Within TASK, interstitial H near the interface of SiO2 on the polar faces of 4H-SiC (1.6 Å into the amorphous SiO2 from interface 1, the Si face, (0001), of 4H-SiC against SiO2, bonded to 1 O at charge +1, bonded to 1 Si at charge -1) (remark: one site in one model; shallow levels aren't counted; its depth differs with its charge) is found to have a most stable defect charge state at the valence-band edge of 4H-SiC of 1 e and a q(E_F = E_C), 4H-SiC of -1 e.